Computed values

MACE-MPA-0 (machine-learned potential) predicts that Al2 Li2 S1 Se3 (No. 6) has a Hill shear modulus of 16.22 GPa, a Hill Young's modulus EH of 41.99 GPa, a Γ-point frequency of the computational cell's topmost phonon branch of 525.5 cm-1 and a ΔE_mix vs. R3m LiAlS₂ and R3m LiAlSe₂ of -13.81 meV atom⁻¹.
MACE-MPA-0 (machine-learned potential) gives TaNbN (P3m1) a Hill shear modulus of 60.15 GPa, a Hill Young's modulus EH of 167.9 GPa, a C11 of 401.5 GPa, a C12 of 171.5 GPa, a C13 of 207.0 GPa and a C33 of 453.6 GPa.
PET-OMat-S (machine-learned potential) gives ordered Sc₀.₅In₀.₅N (No. 166) a Hill shear modulus of 94.38 GPa, a Hill Young's modulus EH of 240.3 GPa, a C11 of 342.0 GPa, a C12 of 107.1 GPa, a C13 of 92.45 GPa and a C33 of 320.2 GPa.
DFT-PBEsol predicts that N2 Sc1 Y1 (No. 123) (remark: doubtful) has a Hill shear modulus of 140.1 GPa, a Hill Young's modulus EH of 336.0 GPa, a C11 of 370.2 GPa, a C12 of 93.99 GPa, a C13 of 91.28 GPa and a C33 of 381.8 GPa.